crystal & symmetry & method & remark & formation energy from the elements [eV per atom] \\
\hline
InAlGaAs2P & Cm & PET-OMAD-S (machine-learned potential) & - & -0.30 \\
HfV2Al3In & Fmm2, orthorhombic & PET-OMat-S (machine-learned potential) & - & -0.18 \\
TiCu2Sn & I4/mmm, tetragonal & DFT-HSE06 & doubtful: it includes the strain energy of another functional's geometry & -0.05 \\
SrCa2As2 & P-3m1, trigonal & r²SCAN+SOC & - & -1.41 \\
KMgTeI & P3m1 & DFT-PBEsol & - & -1.15 \\
BaCd4La & F-43m, cubic & BEEF-vdW & - & -0.30 \\
Ca2ZnSn & P4/mmm, tetragonal & DFT-r2SCAN & - & -0.51 \\
TiVMoCo & F-43m, cubic & RPA@r²SCAN & - & -0.17 \\
Cs2SI3ClBr2 & Fmm2, orthorhombic & PET-MAD-S 1.6 (machine-learned potential) & - & -1.01 \\
ScCo2B2 & Fddd & r²SCAN+rVV10 & doubtful: it includes the strain energy of another functional's geometry & -0.45 \\
Ca2CdIBr5 & Cm, monoclinic & rVV10 & - & -1.89 \\
TaPt2Se4Te2 & C2/m & optPBE-vdW & - & -0.32 \\